Calculated properties

1. hexagonal La2O3 (P-3m1), P hopping between interstitial positions, path: the lowest for long-range travel within one plane, charge -1: DFT-r2SCAN (remark: a rival form or path lies close; not checked against measurements) Em(ΔV/V0 = -1.5%, hydrostatic strain) 1.136 eV, Em(ΔV/V0 = +1.5%, hydrostatic strain) 1.126 eV, activation energy for migration under -2% biaxial strain in the (001) plane 0.863 eV, activation energy for migration under +2% biaxial strain in the (001) plane 1.386 eV, activation energy for migration in the most favorable orientation, uniaxially stressed along [100] to -1% strain 0.981 eV, activation energy for migration in the most favorable orientation, uniaxially stressed along [100] to +1% strain 1.085 eV
2. AlN(0001) surface terminated by NH2 on three quarters of the top Al and by NH3 on the remaining quarter, reaction N-H* + HfCp2Me2 → N-Hf(C5H5)Me2* + CpH (HfCp2Me2 = bis(cyclopentadienyl)dimethylhafnium), 1.00 nm² periodic slab, gas held at 10 Pa: transition-state theory on rev-vdW-DF2//r2SCAN+rVV10 (remark: this method missed its lab check on sticking probabilities; crowded by its periodic images; other bonds change too; the polar slab has an unscreened field) log10 of the site-normalized net reaction rate in s⁻¹ at 150 °C, with competing channels neglected -25.4, log10 of the site-normalized net reaction rate in s⁻¹ at 250 °C, with competing channels neglected -20.9, log10 of the site-normalized net reaction rate in s⁻¹ at 350 °C, with competing channels neglected -17.8, log10 of the site-normalized net reaction rate in s⁻¹ at 450 °C, with competing channels neglected -15.5
3. GaMe2Cl adsorbed on hydroxylated α-Al2O3(0001), with 15.3 bridging OH per nm², coverage 0.73 per nm², intact: RPBE-D3//r2SCAN+rVV10 (remark: not checked against measurements; counts from the monomer, though the vapour can be largely dimers) E_ads (negative for stable adsorption) -1.29 eV
4. a-InGaZnO4 (low density, 5.53 g/cc), H atom (neighbours Ga at 1.62 Å (which has 3 O), In at 2.10 Å (4 O); nearest O at 2.60 and 2.69 Å) at an O vacancy holding one H (charge 0; as H on metal; the missing O was bonded to 2 In and 1 Ga; nearest metals In at 1.9 Å, Ga at 2.0 Å, In at 2.2 Å, Zn at 3.9 Å and Zn at 3.9 Å): HSE06 on r2SCAN geometries (remark: a learned potential made the glass; this form is never the stable one in HSE06) s contribution to the local spin moment in the PAW sphere 0.021 electrons
5. amorphous SiO2 with 4.1 OH per nm², reaction O-[C3H9Si]* + AlMe3 → O-AlMe2* + [C3H9Si]Me (AlMe3 = trimethylaluminium) at a full inhibitor layer of (dimethylamino)trimethylsilane (bound by SiMe3(NMe2) + H* → SiC3H9* + C2H7N; 2.8 per nm²), less one molecule per cell,, 1.45 nm² cell, gas at 10 Pa: transition-state theory on optB88-vdW//r2SCAN+rVV10 (remark: not checked against measurements; one patch of a glass that a learned potential made; the slab has a lower form; with estimated vibrations) log10 of the rate constant from the adsorbed state in s⁻¹ at 250 °C -8.0
6. an isolated pair of neutral Pd and Sb atoms, lowest electronic state found, relative to the separate atoms: scalar-relativistic r2SCAN (remark: not checked against measurements) V(r = 0.8 Å) 651.4 eV, V(r = 0.9 Å) 408.9 eV, V(r = 1 Å) 263.5 eV, V(r = 1.1 Å) 171.5 eV, V(r = 1.2 Å) 110.2 eV, V(r = 1.3 Å) 69.64 eV
7. reaction cyclo[C(CH2CH3)CHCH(O)CHCHCH]* → PhEt* + O* on Mo(111), PhEt: ethylbenzene: optB88-vdW//rev-vdW-DF2 (remark: not checked against measurements) ΔE_rxn (species adsorbed separately) -1.12 eV
8. MoAl5 (P6_322), r2SCAN-relaxed structure: LAK + Boltzmann transport with a constant mean free path (remark: the same calculation in r2SCAN missed its lab check) effective carrier density derived from the magnitude of the averaged Hall coefficient at 295 K 1.90 ×10²² cm⁻³, μ_Hall/ℓ (T = 295 K, MFP ℓ in nm) 1.30 cm2/V·s
9. amorphous phase of In-Ga-Zn-O with 2:1:2 cation stoichiometry, In atom (bonded to 5 O; 3.26 Å from the defect) at an O vacancy (charge +2; the missing O was bonded to 3 In; nearest metals In at 2.5 Å, In at 2.5 Å, In at 2.5 Å, In at 3.3 Å and Zn at 3.4 Å): DFT-r2SCAN (remark: such values missed their lab check, which had only other elements; a learned potential made the glass; includes a lasting rearrangement of the glass) quadrupole coupling constant C_Q of ¹¹⁵In 255 MHz, EFG asymmetry parameter η 0.22
10. reaction [Si(OH)4] + C2H4O2 ⇌ [Si(C2H3O2)(OH)3] + H2O in aqueous solution, ligand, in any protonation state: acetate: LC-ωPBE-D3(BJ)/SMD//B3LYP-D4 with no outer waters (remark: not checked against measurements, and ωB97M-V/SMD's mean absolute error on binding constants is 8.1 log units) log Keq at 25 °C -3.4
11. α-MoGe2, structure optimized with r2SCAN, axes chosen so that c > a > b: DFT-r2SCAN ballistic-limit conductance per cross-sectional area, current crossing the (001) plane 0.0736 ×10¹⁵ S/m², ballistic-limit conductance per cross-sectional area, current crossing the (100) plane 0.0711 ×10¹⁵ S/m², ballistic-limit conductance per cross-sectional area, current crossing the (010) plane 0.0796 ×10¹⁵ S/m², ballistic-limit conductance per cross-sectional area, current crossing the (110) plane 0.0790 ×10¹⁵ S/m², ballistic-limit conductance per cross-sectional area, current crossing the (101) plane 0.0749 ×10¹⁵ S/m², ballistic-limit conductance per cross-sectional area, current crossing the (011) plane 0.0807 ×10¹⁵ S/m²
12. clean GaAs(001)-c(4×4)α, neutral P atom on As's site, 1.28 nm² cell: RPBE//r2SCAN+rVV10 (remark: r2SCAN+rVV10 missed its lab check) segregation energy from the eighth atomic layer to the sixth atomic layer (negative if favourable) 0.00 eV
13. nitrogen substituting for oxygen in amorphous indium gallium oxide with In:Ga = 3:1, mean across 3 sites, local environment of the replaced O: 1 × In + 2 × Ga: DFT-HSE06 (remark: a learned potential made the glass; not checked against measurements, and a related check on crystals missed; a single hole may be bound too weakly) effective electron–electron correlation energy U -0.57 eV
14. hydroxylated monoclinic HfO2(001), with 7.6 bridging OH per nm², Cl atom (in Cl4Ta; bonded to Ta; one of 2 alike) of the adsorbed product of the step O-H* + TaCl5 → O-TaCl4* + HCl, coverage 0.95 per nm²: HSE06 ΔSCF on r2SCAN+rVV10 geometries (remark: not checked against measurements; the product may have lower forms) core-level shift (CLS) of Cl 2p3/2 with respect to the mean over the distinct Cl atoms bound to Ta in the free TaCl5 molecule -2.12 eV
15. O vacancy near the interface of SiO2 on the polar faces of GaN, 2.7 Å from the N-face GaN (000-1) interface (interface 2) into the amorphous SiO2, bonded to 2 Si: HISS (remark: one site in one model; shallow levels aren't counted) stable defect charge at EF − EV = 0, with EV that of GaN 2 e, stable charge state at the CBM of GaN 0.00 e
16. bare wurtzite ZnO(10-10), ordered monolayer of the phosphonic acid C4H11O3P (R-PO(OH)2 → RPO3H* + H*, R = butyl, H* on a surface anion), 3.98 molecules per nm², 2 per cell: BEEF-vdW on rev-vdW-DF2 geometries (remark: this kind of calculation missed its lab check; such changes were mostly too negative; a proton has passed between the heads, so the equation gives their average form) work function change upon coating (vacuum level shift, no band bending) -0.16 eV
17. pristine rhodium (111) substrate, surface Rh atom (bonded to 9 Rh, and to C of the adsorbate; 0.1 Å above the adsorbate-free surface's top heavy atom) beside reacted ZnEt2 (split into C2H5Zn (on Rh) and C2H5 (on Rh)), surface coverage 1.01 nm⁻²: r2SCAN ΔSCF on r2SCAN+rVV10 geometries (remark: its lab check passed, but had no case like this; other products may be lower) Rh 3d5/2 BE (vs. EF, one-point calibration to experiment) 307.07 eV, ΔEB(Rh 3d5/2) relative to the substrate line -0.15 eV, Rh 3d5/2 core-level shift excluding final-state screening, relative to the same line of the substrate -0.31 eV, core-hole screening contribution to the Rh 3d5/2 BE shift relative to the substrate signal 0.16 eV
18. W(CH3)_ads → W_ads + CH3_ads step on Si-terminated WSi2(112) with the tetragonal structure: optB88-vdW//rev-vdW-DF2 (remark: this method puts whole depositions too far uphill) ΔE_rxn (species adsorbed separately) 0.02 eV
19. slab model of the orthorhombic Pca21 ZrO2 (111) surface (free-standing, 3 cation layers), polar c axis, 4 O replaced with F (2 F per O) on each face of a 46 Å² surface cell: r2SCAN+rVV10 (remark: not checked against measurements; it may have no barrier to the lower form; only metastable) average Bader charge per cation in cation layer 1 from the P+ surface 2.74 e, average Bader charge per cation in cation layer 2 from the P+ surface 2.69 e, average Bader charge per cation in cation layer 3 from the P+ surface 2.75 e
20. amorphous phase of In-Ga-Zn-O with 5:1:3 cation stoichiometry, O atom (bonded to 3 In and 1 Zn; 2.93 Å from the defect) at interstitial H (charge -1; as a hydroxyl; nearest metals Zn at 2.4 Å, In at 2.5 Å, In at 2.6 Å, In at 2.9 Å and In at 3.1 Å): DFT-r2SCAN (remark: such values missed their lab check; a learned potential made the glass; it may ionize in a larger cell; metals trap two of the electrons, and in HSE06 such forms are almost never as stable as charge +1; includes a lasting rearrangement of the glass; the sign means little, as η is near 1) ¹⁷O C_Q -1.10 MHz, EFG asymmetry parameter η 0.90
21. (0001) surface of β-Si3N4 with 6.0 OH and 6.0 NH groups per square nanometre, reaction O-H* + MoO2(acac)2 → O-MoO2(acac)* + Hacac (MoO2(acac)2 = bis(acetylacetonato)dioxomolybdenum), A = 1.50 nm² per cell: optB88-vdW//r2SCAN+rVV10 (remark: not checked against measurements; the slab has a lower form) reaction energy to the adsorbed products, relative to the separated reactants -1.23 eV, ΔEr for non-interacting reactants going to non-interacting products -0.42 eV, ΔE_des (gaseous product) 0.81 eV
22. reaction Ru(Me-amd)2(CO)2* → Ru(Me-amd)2(CO)* + CO* on Ru(0001) precovered with 10.1 H per nm², 1.59 nm² cell, Me-amd: N,N'-dimethylacetamidinate: harmonic transition-state theory on r2SCAN+rVV10//rev-vdW-DF2 (remark: the same calculation in rev-vdW-DF2 missed its lab check on clean surfaces' barriers; the search may have missed a lower arrangement of the layer; any barrier to entering the layer is left out; may be too fast, as any rise to the separated fragments isn't counted) log10 of the reactive sticking probability at 300 °C, assuming no blocking by the layer 0.0
23. [MoO3(C6H5O)(OH)]2− in water, trigonal bipyramidal, singlet, ligand bound by 1 phenolic O; ligand, in any protonation state: phenolate: ωB97M-V/SMD//B3LYP-D4 with no outer waters energy of the highest occupied molecular orbital -7.846 eV, LUMO energy (may be a diffuse state) 0.830 eV, continuum solvation energy -834.0 kJ mol⁻¹, total dipole moment (COM origin) 9.03 D
24. Al4Ca (I4/mmm), random vacancies on the Al sublattice, 6.0 defects per 100 lattice sites, i.e. 8% of the Al sublattice: r2SCAN on PBEsol geometries (remark: the lattice partly rebuilt itself on relaxing; a cell changed shape, which a film might not allow) estimated relative weight of Ca states in the Fermi-level PDOS 29 %, estimated relative weight of Al states in the Fermi-level PDOS 71 %